Formula & Space group & Method & Clamped-ion permittivity ε∞ computed with the r2SCAN functional \\
\hline
K₃TlNbO₃F₃ & R3c & r²SCAN & 2.76 \\